{"formula": "tetragonal (P42/nmc) ZrO2 with Ba on 6.25% of the cation sites and Nb on 12.5% of the cation sites", "case": "stress-free, one quasi-random Zr26Nb4Ba2O64 cell", "xc": "r²SCAN+rVV10", "remark": "the tetragonal cell is distorted, and is tetragonal only on average; the cell is held, and may deform if free", "mean BEC of Nb [e]": 6.16, "mean BEC of Zr [e]": 5.43, "mean BEC of Ba [e]": 2.91, "mean BEC of O [e]": -2.68}